Computed values

Calculations on the (100) surface of LaCuAl3 (space group I4mm) (8.6 Å film) with r²SCAN (remark: doubtful: it includes the strain energy of another functional's geometry) yield an E_surf of 1.4 J/m².

With GGA-PBE, we obtain for a (010)-oriented surface of gold sesquioxide (Au2O3) (space group Fdd2) (slab thickness = 6.4 Å) (remark: doubtful: it includes the strain energy of another functional's geometry) an E_surf of 1.1 J/m².

Calculations on the AgCuGa2O4 (11-20) surface (space group P-6m2) (slab thickness = 7.5 Å) with SevenNet-0+D3(BJ) (machine-learned potential) yield an E_surf of 1.2 J/m².

With SevenNet-l3i5 (machine-learned potential), we obtain for the (010) surface of Ti2GaSi (space group Pmc21) (5.1 Å film) an E_surf of 1.7 J/m².

Calculations on the BaMg2P2 (11-20) surface (space group P-3m1) (slab thickness = 6.6 Å) with GGA-PBE yield an E_surf of 0.7 J/m².

With GGA-PBEsol, we obtain for the BaCu2As2 (101) surface (space group I4/mmm) (slab thickness = 11.8 Å) an E_surf of 0.7 J/m².

With GGA-PBEsol, we obtain for the C49 hafnium disilicide (001) surface (slab thickness = 5.5 Å) an E_surf of 1.9 J/m².

In experiments on Mo (Im-3m), the mean surface energy is 1.96 J/m² (solid at melting point). Calculations on a (111)-oriented surface of molybdenum (Mo) (space group Im-3m) (slab thickness = 7.3 Å) with CHGNet 0.3.0 (machine-learned potential) yield an E_surf of 2.4 J/m².

With PET-MAD-S 1.6 (machine-learned potential), we obtain for a (100)-oriented surface of niobium diarsenide (NbAs2) (space group C2/m) (slab thickness = 16.3 Å) an E_surf of 1.5 J/m².

Calculations on a (0001)-oriented surface of tin(IV) oxide (SnO2) (space group P3_221) (slab thickness = 8.4 Å) with GGA-PBE (remark: doubtful: it includes the strain energy of another functional's geometry) yield an E_surf of 0.7 J/m².

Calculations on the rutile-type iridium(IV) oxide (001) surface (slab thickness = 6.4 Å) with GGA-PBEsol (remark: doubtful: it includes the strain energy of another functional's geometry) yield an E_surf of 2.5 J/m².

With MACE-MPA-0 (machine-learned potential), we obtain for the (110) surface of Ge2N2O (space group Imm2) (5.9 Å film) an E_surf of 1.5 J/m².

With BLYP, we obtain for the RuIr (11-20) surface (space group P-6m2) (slab thickness = 6.8 Å) (remark: doubtful: it includes the strain energy of another functional's geometry) an E_surf of 2.4 J/m².

Calculations on the CoNiGeSi (010) surface (space group Pmn2_1) (slab thickness = 15.9 Å) with LDA (remark: doubtful: it includes the strain energy of another functional's geometry) yield an E_surf of 2.6 J/m².

With GGA-PBEsol, we obtain for the TiVO4 (100) surface (space group Cmmm) (slab thickness = 9.7 Å) an E_surf of 0.7 J/m².

With PET-OMat-S (machine-learned potential), we obtain for the NiAs-type aluminium arsenide (11-20) surface (space group P6_3/mmc) (slab thickness = 5.6 Å) an E_surf of 0.6 J/m².

Calculations on the CaF2-type cobalt disilicide (111) surface (slab thickness = 12.3 Å) with GGA-PBEsol yield an E_surf of 1.7 J/m².

Calculations on the (11-20) surface of BeZrB (space group P-6m2) (6.8 Å film) with r²SCAN yield an E_surf of 3.0 J/m².

With PET-OMAD-S (machine-learned potential), we obtain for the (100) surface of AgCu2Sn2 (space group C2/m) (11.6 Å film) an E_surf of 0.8 J/m².

Calculations on the α-tungsten silicide (110) surface (slab thickness = 13.6 Å) with GGA-PBE (remark: doubtful: it includes the strain energy of another functional's geometry) yield an E_surf of 2.3 J/m².

Calculations on the (10-10) surface of ZrMoP (space group P-62m) (17.9 Å film) with GGA-PBEsol yield an E_surf of 2.5 J/m².

In the lab, Ti (P63/mmc) shows a mean surface energy of 1.7 J/m². Calculations on the fcc titanium (001) surface (slab thickness = 10.3 Å) with PET-OMat-S (machine-learned potential) yield an E_surf of 1.4 J/m².

Calculations on the ZnIn2 (101) surface (space group I4/mcm) (slab thickness = 8.4 Å) with MACE-MPA-0 (machine-learned potential) yield an E_surf of 0.4 J/m².

Calculations on the CdSiN2 (11-20) surface (space group R3m) (slab thickness = 4.8 Å) with GGA-PBE yield an E_surf of 0.7 J/m².